According to transition-state theory on optB88-vdW//r²SCAN+rVV10, the reaction AlEt3 → C6H14Al* + H* (by C-H scission; AlEt3 = triethylaluminium) on clean (110) surface of tungsten (1.13 nm² cell, gas at 10 Pa) (remark: r2SCAN+rVV10 missed its lab check on sticking probabilities; a lower path may exist; a lower, reacted state exists; with estimated vibrations) has an Arrhenius E_a of the reaction from the adsorbed state at 250 °C of 0.35 eV, a log10(k/s⁻¹) from the adsorbed state at 250 °C of 9.4, a log10 k_r (reverse reaction, k_r in s⁻¹) at 250 °C of 3.7 and a log10 γ (γ = reaction probability per collision) at 250 °C of 0.0.
At the transition-state theory on r²SCAN+rVV10 level, the reaction Ru(EtCp)2 → C14H17Ru* + H* (by C-H scission; Ru(EtCp)2 = bis(ethylcyclopentadienyl)ruthenium) at a full inhibitor layer of hexafluoroacetylacetone (enol) (bound by Hhfac → C5HO2F6* + ½ H2; 2.7 per nm²), less one molecule per cell, on clean (111) surface of copper (1.48 nm² cell, gas at 10 Pa) (remark: not checked against measurements; an unconfirmed saddle; the inhibitors move aside, over an unknown barrier; with estimated vibrations) shows an Arrhenius E_a of the reaction from the adsorbed state at 250 °C of 1.49 eV, a lg(A/s⁻¹) for the forward reaction of the adsorbed reactant, T = 250 °C of 13.9, a log10(k/s⁻¹) from the adsorbed state at 250 °C of -0.5, a log10 k_r (reverse reaction, k_r in s⁻¹) at 250 °C of 1.9 and a log10 γ (γ = reaction probability per collision) at 250 °C of -6.0.
According to transition-state theory on r²SCAN+rVV10, the reaction HfCl4 → HfCl3* + Cl* at a full inhibitor layer of aniline (bound by aniline → C6H6N* + ½ H2; 2.6 per nm²) on clean (110) surface of molybdenum (1.54 nm² cell, gas at 10 Pa) (remark: not checked against measurements; an unconfirmed saddle; the inhibitors move aside, over an unknown barrier; with estimated vibrations) has an Arrhenius E_a of the reaction from the adsorbed state at 250 °C of 1.13 eV, a lg(A/s⁻¹) for the forward reaction of the adsorbed reactant, T = 250 °C of 13.1, a log10(k/s⁻¹) from the adsorbed state at 250 °C of 2.2, a log10 k_r (reverse reaction, k_r in s⁻¹) at 250 °C of 4.4 and a log10 of the forward turnover frequency in s⁻¹ at 250 °C, neglecting the reverse reaction of -5.0.
At the transition-state theory on optB88-vdW//r²SCAN+rVV10 level, the reaction MoCl5 → MoCl4* + Cl* at a full inhibitor layer of trimethoxy(propyl)silane (bound by Si(nPr)(OMe)3 → SiC6H15O3* + ½ H2; 1.9 per nm²), less one molecule per cell, on clean (0001) surface of ruthenium (1.57 nm² cell, gas at 10 Pa) (remark: not checked against measurements; with estimated vibrations) shows an Arrhenius E_a of the reaction from the adsorbed state at 400 °C of 0.18 eV, a log10(k/s⁻¹) from the adsorbed state at 400 °C of 11.8 and a log10 of the forward turnover frequency in s⁻¹ at 400 °C, neglecting the reverse reaction of 4.1.
At the transition-state theory on rev-vdW-DF2//r²SCAN+rVV10 level, the reaction Ru(EtCp)2 → C14H17Ru* + H* (by C-H scission, on the surface's metal atoms; Ru(EtCp)2 = bis(ethylcyclopentadienyl)ruthenium) at a full inhibitor layer of butanal (bound by butanal → C4H7O* + ½ H2; 5.6 per nm²) on bare TiN(100) (1.78 nm² cell, gas at 10 Pa) (remark: not checked against measurements; a higher saddle may lie on the way; an unconfirmed saddle; with estimated vibrations) shows an Arrhenius E_a of the reaction from the adsorbed state at 250 °C of 3.19 eV, a log10(k/s⁻¹) from the adsorbed state at 250 °C of -17.2, a log10 k_r (reverse reaction, k_r in s⁻¹) at 250 °C of 11.5 and a log10 γ (γ = reaction probability per collision) at 250 °C of -30.1.
According to transition-state theory on optB88-vdW//r²SCAN+rVV10, the reaction O-H* + Ru(dmpd)2 → O-Ru(dmpd)* + Hdmpd (Ru(dmpd)2 = bis(2,4-dimethylpentadienyl)ruthenium) at a full inhibitor layer of acetic acid (bound by AcOH + OH* → C2H3O2* + H2O; 3.4 per nm²) on a-SiO₂ with a surface OH coverage of 4.1 per nm² (1.45 nm² cell, gas at 10 Pa) (remark: not checked against measurements; from a constrained structure, not a true saddle; one patch of a glass that a learned potential made; the slab has a lower form; with estimated vibrations) has an Arrhenius E_a of the reaction from the adsorbed state at 250 °C of 1.35 eV, a log10(k/s⁻¹) from the adsorbed state at 250 °C of 0.5, a log10 k_r (reverse reaction, k_r in s⁻¹) at 250 °C of 9.7 and a log10 γ (γ = reaction probability per collision) at 250 °C of -9.7.
At the transition-state theory on ωB97M-V//r²SCAN+rVV10 level, the reaction O-H* + Ru(tmm)(CO)3 → O-Ru(CO)3(tmm·H)* (Ru(tmm)(CO)3 = tricarbonyl(trimethylenemethane)ruthenium) at a full inhibitor layer of acetylacetone (enol) (bound by Hacac + OH* → C5H7O2* + H2O; 3.6 per nm²), less one molecule per cell, on a-Al₂O₃ with a surface OH coverage of 7.2 per nm² (1.11 nm² cell, gas at 10 Pa) (remark: not checked against measurements; an unconfirmed saddle; one patch of a glass that a learned potential made; the slab has a lower form; with estimated vibrations) shows an Arrhenius E_a of the reaction from the adsorbed state at 250 °C of 1.84 eV, a log10(k/s⁻¹) from the adsorbed state at 250 °C of -5.8, a log10 k_r (reverse reaction, k_r in s⁻¹) at 250 °C of 1.4 and a log10 of the forward turnover frequency in s⁻¹ at 250 °C, neglecting the reverse reaction of -15.2.
At the transition-state theory on r²SCAN+rVV10 level, the reaction O-H* + Hf(NMe2)4 → O-Hf(NMe2)3* + HNMe2 (Hf(NMe2)4 = tetrakis(dimethylamido)hafnium) at a full inhibitor layer of pyrrole (bound by pyrrole + OH* → C4H4N* + H2O; 3.3 per nm²), less one molecule per cell, on a-HfO₂ with a surface OH coverage of 6.7 per nm² (1.19 nm² cell, gas at 10 Pa) (remark: not checked against measurements; from a constrained structure, not a true saddle; one patch of a glass that a learned potential made; the top may be a constrained point on the way into the layer; with estimated vibrations) shows an Arrhenius E_a of the reaction from the adsorbed state at 250 °C of 0.23 eV, a lg(A/s⁻¹) for the forward reaction of the adsorbed reactant, T = 250 °C of 7.5, a log10(k/s⁻¹) from the adsorbed state at 250 °C of 5.3, a log10 k_r (reverse reaction, k_r in s⁻¹) at 250 °C of -0.3 and a log10 γ (γ = reaction probability per collision) at 250 °C of -3.4.
At the transition-state theory on HSE06-D3(BJ)//r²SCAN+rVV10 level, the reaction O-H* + MoCl5 → O-MoCl4* + HCl on beta-Si₃N₄ (0001) with 6.0 OH and 6.0 NH groups per nm² (1.50 nm² cell, gas at 10 Pa) (remark: r2SCAN+rVV10 missed its lab check on sticking probabilities; a higher saddle may lie on the way; includes a surface proton's move; the slab has a lower form) shows an Arrhenius E_a of the reaction from the adsorbed state at 250 °C of 1.65 eV and a log10(k/s⁻¹) from the adsorbed state at 250 °C of -2.7.
At the transition-state theory on optB88-vdW//r²SCAN+rVV10 level, the reaction Ru(chd)(CO)3 → Ru(chd)(CO)2* + CO (Ru(chd)(CO)3 = tricarbonyl(1,3-cyclohexadiene)ruthenium) on amorphous MoO₃ with 4.1 OH/nm² (model of the native oxide on Mo) (1.46 nm² cell, gas at 10 Pa) (remark: r2SCAN+rVV10 missed its lab check on sticking probabilities; an electron probably moves on adsorption; from a constrained structure, not a true saddle; one patch of a glass that a learned potential made; with estimated vibrations) shows an Arrhenius E_a of the reaction from the adsorbed state at 250 °C of 0.90 eV and a log10(k/s⁻¹) from the adsorbed state at 250 °C of 3.9.
At the transition-state theory on rev-vdW-DF2//r²SCAN+rVV10 level, the reaction O-H* + HfCl4 → O-HfCl3* + HCl at a full inhibitor layer of (dimethylamino)trimethylsilane (bound by SiMe3(NMe2) + H* → SiC3H9* + C2H7N; 3.4 per nm²), less one molecule per cell, on a-TiO₂ with a surface OH coverage of 4.1 per nm² (1.46 nm² cell, gas at 10 Pa) (remark: not checked against measurements; one patch of a glass that a learned potential made; with estimated vibrations) shows an Arrhenius E_a of the reaction from the adsorbed state at 250 °C of 0.79 eV, a log10(k/s⁻¹) from the adsorbed state at 250 °C of 5.5, a log10 k_r (reverse reaction, k_r in s⁻¹) at 250 °C of 10.0 and a log10 γ (γ = reaction probability per collision) at 250 °C of -0.3.